First-principles data

α-cristobalite SiO2(101) surface with 4.9 single silanols/nm², etch step (*O)SiF2(CH3) + HF(g) → *OH + SiF3(CH3)(g) (HF breaking the last Si-O back bond), 1.63 nm² cell by r2SCAN+rVV10 → position of the slab's highest filled level prior to reaction, with the vacuum level set to zero -8.14 eV, pre-reaction lowest unoccupied energy level of the slab with respect to vacuum -1.44 eV, outward dipole moment of the cell at the TS relative to the unreacted surface -0.31 e Å
hydroxylated ZrO2(001) of the monoclinic phase, with 7.5 bridging OH groups per nm², reaction O-Ti(OiPr)3* + H2O → O-Ti(OH)(OiPr)2* + iPrOH (co-reactant's ligand exchange; following O-H* + Ti(OiPr)4 → O-Ti(OiPr)3* + iPrOH; the grafted Ti is bonded to two O and one OH of the surface), 1.07 nm² cell by r2SCAN+rVV10 → ε_HOMO of the starting slab relative to the vacuum level -6.19 eV, lowest unoccupied energy level of the starting slab with respect to vacuum -2.14 eV, outward dipole moment of the cell at the transition state relative to the unreacted surface 0.24 e Å